We ran DFT-r2SCAN on stillwellite-type PrGeBO5 [P31] and found that its largest electro-optic tensor element r_ij is 0.76 pm/V, its maximum electro-optic figure of merit n³r is 4.78 pm/V and its largest n³r divided by the dielectric constant along the field is 0.48 pm/V.

When C5H4MgN2O5 [P21] is calculated with r2SCAN and r2SCAN+rVV10, the largest electro-optic tensor element r_ij is 2.23 pm/V, the maximum electro-optic figure of merit n³r is 9.87 pm/V and the largest n³r divided by the dielectric constant along the field is 2.34 pm/V.